DFT results

* Nb$_{5}$Mo intermetallic (space group Cmmm), uniaxially strained by -3.6% along [010], zero transverse strain: DFT (r2SCAN) (remark: without LO-TO splitting) highest-frequency Γ mode without LO–TO splitting 250 cm^-1
* GaAl$_{2}$P$_{2}$As (space group I-4m2), uniaxial strain ε = +1.5% along [110]: DFT (r2SCAN) (remark: without LO-TO splitting) highest-frequency Γ mode without LO–TO splitting 445 cm^-1
* Ag$_{3}$Ga intermetallic (space group Pm-3m): PET-OMat-S (machine-learned potential) (remark: without LO-TO splitting) highest-frequency Γ mode without LO–TO splitting 150 cm^-1
* Al3BN2P2 (space group P-4m2): optB88-vdW (remark: without LO-TO splitting) highest-frequency Γ mode without LO–TO splitting 705 cm^-1